DFT results

a-InGaZnO$_4$, O atom (bonded to 1 In, 2 Ga and 1 Zn; 2.69 Å from the defect) at an O vacancy holding two H (charge 0; as two H on metals; the missing O was bonded to 2 In and 1 Ga; nearest metals In at 2.0 Å, Ga at 2.0 Å, In at 2.9 Å, Ga at 3.6 Å and Ga at 3.9 Å) / HSE06 on r2SCAN geometries (remark: such values missed their lab check; a learned potential made the glass; includes a lasting rearrangement of the glass) / quadrupole coupling C_Q of ¹⁷O -4.56 MHz
amorphous In-Ga-Zn-O (In:Ga:Zn = 4:2:3), O atom (bonded to 1 In and 2 Ga; 2.58 Å from the defect) at interstitial H (charge +1; as a hydroxyl; nearest metals Ga at 2.5 Å, In at 2.5 Å, In at 2.6 Å, Ga at 2.7 Å and In at 2.8 Å) / LAK on r2SCAN geometries (remark: such values missed their lab check; a learned potential made the glass) / quadrupole coupling C_Q of ¹⁷O 4.43 MHz
amorphous In-Ga-Zn-O (In:Ga:Zn = 1:1:2), O atom (bonded to 1 In, 1 Ga and 1 Zn; to 1 In, 1 Ga and 2 Zn without the defect; 2.88 Å from the defect) at an O vacancy holding one H (charge +1; as H on metal; the missing O was bonded to 1 In and 2 Zn; nearest metals Zn at 1.8 Å, In at 2.0 Å, Zn at 2.8 Å, Zn at 2.9 Å and Zn at 3.0 Å) / r2SCAN meta-GGA (remark: such values missed their lab check; a learned potential made the glass) / quadrupole coupling C_Q of ¹⁷O 5.37 MHz / field-gradient asymmetry η 0.43
amorphous In-Ga-Zn-O (In:Ga:Zn = 2:1:2), O atom (bonded to 3 In and 1 Zn; 3.78 Å from the defect) at interstitial H (charge -1; as a hydroxyl; nearest metals Ga at 2.3 Å, In at 2.4 Å, In at 2.6 Å, Zn at 2.7 Å and In at 2.9 Å) / HSE06 on r2SCAN geometries (remark: such values missed their lab check; a learned potential made the glass; metals trap two of the electrons, and in HSE06 such forms are almost never as stable as charge +1) / quadrupole coupling C_Q of ¹⁷O 2.83 MHz
amorphous In-Zn-O with In:Zn = 1:3, O atom (bonded to 1 In and 3 Zn; 3.39 Å from the defect) at an O vacancy holding one H (charge -1; as H on metal; the missing O was bonded to 4 Zn; nearest metals Zn at 1.3 Å, Zn at 1.7 Å, Zn at 1.7 Å, Zn at 2.8 Å and In at 3.3 Å) / r2SCAN meta-GGA (remark: such values missed their lab check; a learned potential made the glass; it may ionize in a larger cell; metals trap two of the electrons, and in HSE06 such forms are almost never as stable as charge +1; includes a lasting rearrangement of the glass) / quadrupole coupling C_Q of ¹⁷O 1.42 MHz / field-gradient asymmetry η 0.55
amorphous In-Ga-Zn-O (In:Ga:Zn = 5:1:6), O atom (bonded to 2 In, 1 Ga and 1 Zn; to 1 In, 1 Ga and 1 Zn without the defect; 2.81 Å from the defect) at an O vacancy (charge 0; the missing O was bonded to 1 In, 1 Ga and 1 Zn; nearest metals Ga at 1.5 Å, Zn at 1.7 Å, In at 2.4 Å, Zn at 3.2 Å and In at 3.7 Å) / LAK on r2SCAN geometries (remark: such values missed their lab check; a learned potential made the glass) / quadrupole coupling C_Q of ¹⁷O -3.26 MHz
amorphous In-Ga-O with In:Ga = 1:5, O atom (bonded to 3 Ga at 1.84 to 2.07 Å), defect-free, melt-quenched sample 1 / r2SCAN with semicore states (remark: such values missed their lab check; a learned potential made the glass) / quadrupole coupling C_Q of ¹⁷O -3.87 MHz
amorphous In-Ga-Zn oxide (In:Ga:Zn = 10:1:1), O atom (bonded to 3 In; 3.80 Å from the defect) at an O vacancy (charge 0; the missing O was bonded to 4 In; nearest metals In at 1.9 Å, In at 2.1 Å, In at 2.3 Å, In at 2.3 Å and In at 3.4 Å) / r2SCAN meta-GGA (remark: such values missed their lab check; a learned potential made the glass) / quadrupole coupling C_Q of ¹⁷O 3.96 MHz / field-gradient asymmetry η 0.22
amorphous In-Ga-O with In:Ga = 1:1, O atom (bonded to 4 In; 2.75 Å from the defect) at interstitial H (charge -1; as a hydroxyl; nearest metals Ga at 2.5 Å, In at 2.6 Å, In at 2.8 Å, In at 2.9 Å and In at 3.0 Å) / HSE06 on r2SCAN geometries (remark: such values missed their lab check; a learned potential made the glass; metals trap two of the electrons, and in HSE06 such forms are almost never as stable as charge +1; includes a lasting rearrangement of the glass) / quadrupole coupling C_Q of ¹⁷O -1.80 MHz
amorphous In-Ga-Zn oxide (In:Ga:Zn = 1:2:1), O atom (bonded to 1 Ga and 3 Zn; 2.79 Å from the defect) at interstitial H (charge -1; as H on metal; nearest metals Zn at 1.7 Å, Ga at 1.9 Å, Zn at 2.6 Å, Ga at 2.9 Å and In at 3.0 Å) / LAK on r2SCAN geometries (remark: such values missed their lab check; a learned potential made the glass; usually not the lowest form at this charge; includes a lasting rearrangement of the glass) / quadrupole coupling C_Q of ¹⁷O 1.91 MHz
amorphous In-Ga-Zn oxide (In:Ga:Zn = 2:2:1), O atom (bonded to 1 In and 2 Ga; to 2 In and 1 Ga without the defect; 3.07 Å from the defect) at interstitial H (charge -1; as a hydroxyl; nearest metals Ga at 2.5 Å, In at 2.7 Å, Ga at 3.2 Å, In at 3.2 Å and Ga at 3.5 Å) / r2SCAN meta-GGA (remark: such values missed their lab check; a learned potential made the glass; it may ionize in a larger cell; metals trap two of the electrons, and in HSE06 such forms are almost never as stable as charge +1; includes a lasting rearrangement of the glass) / quadrupole coupling C_Q of ¹⁷O 4.30 MHz / field-gradient asymmetry η 0.72
amorphous In-Ga-O with In:Ga = 2:1, O atom (bonded to 2 In and 1 Ga at 1.84 to 2.16 Å), defect-free, melt-quenched sample 1 / r2SCAN with semicore states (remark: such values missed their lab check; a learned potential made the glass) / quadrupole coupling C_Q of ¹⁷O 5.38 MHz
amorphous In-Ga-Zn-O (In:Ga:Zn = 5:1:3), O atom (bonded to 1 In, 1 Ga and 1 Zn at 1.81 to 2.12 Å), defect-free, melt-quenched sample 3 / HSE06 on r2SCAN geometries (remark: such values missed their lab check; a learned potential made the glass) / quadrupole coupling C_Q of ¹⁷O 5.54 MHz
amorphous In-Ga-Zn-O (In:Ga:Zn = 1:1:4), O atom (bonded to 1 In and 3 Zn; 3.33 Å from the defect) at an O vacancy (charge 0; the missing O was bonded to 1 In, 1 Ga and 1 Zn; nearest metals In at 1.9 Å, Zn at 2.0 Å, Ga at 2.0 Å, Zn at 3.2 Å and Zn at 3.3 Å) / LAK on r2SCAN geometries (remark: such values missed their lab check; a learned potential made the glass; it may ionize in a larger cell) / quadrupole coupling C_Q of ¹⁷O -2.00 MHz
amorphous In2O3, O atom (bonded to 4 In at 2.15 to 2.24 Å) (the lower in coupling of 2 such), defect-free, quenched sample 3 / HSE06 on r2SCAN geometries (remark: such values missed their lab check; a learned potential made the glass) / quadrupole coupling C_Q of ¹⁷O -3.10 MHz
amorphous In-Ga-O with In:Ga = 3:1, O atom (bonded to 3 In; 3.27 Å from the defect) at interstitial H (charge -1; as a hydroxyl; nearest metals In at 2.7 Å, In at 2.7 Å, In at 2.7 Å, Ga at 2.8 Å and In at 3.2 Å) / HSE06 on r2SCAN geometries (remark: such values missed their lab check; a learned potential made the glass; metals trap two of the electrons, and in HSE06 such forms are almost never as stable as charge +1; includes a lasting rearrangement of the glass) / quadrupole coupling C_Q of ¹⁷O -2.33 MHz